TiCo2Al2 (I4/mmm, tetragonal), at 6 GPa; PBEsol; average volume per atom 12.5 Å³/atom
HfZrSe3Te (P3m1, trigonal), -1.5% uniaxial strain along [1-100]; HSE06+D3(BJ); minimum optical phonon frequency ω_min at the Γ point (imaginary modes negative) 29.65 cm⁻¹